- monoclinic In3Ga2AlP6 (Cm), +2% [100] uniaxial strain, lateral dimensions fixed: PET-MAD-S 1.6+D3(BJ) (machine-learned potential) strain energy Es 3.969 meV atom⁻¹, uniaxial normal stress (compression negative) 2.774 GPa
- CrSBr, 2D sheet, +2.4% in-plane uniaxial strain perpendicular to the shortest lattice vector, other dimensions fixed: MS2 ionisation energy 6.6 eV
- half-Heusler YPtBi, +2% [111] uniaxial strain: PET-MAD-S 1.6+D3(BJ) (machine-learned potential) (remark: without LO-TO splitting) highest-frequency Γ mode without LO–TO splitting 161 cm-1
- trigonal HfTiNb2C2N2 (P3m1), +2% [11-20] uniaxial strain: CHGNet 0.3.0 (machine-learned potential) V/N 11 A^3/atom